According to r2SCAN+rVV10, MoS2, 6 layers, stacking sequence AbA/BcB/CaC/AbA/CaC/AbA (stacking order: bottom → top, anions: uppercase) (remark: not checked against measurements) has a fraction of the CBM probability density in layer 5 from the bottom of 0.00 % and a fraction of the CBM probability density in layer 6 from the bottom of 0.00 %.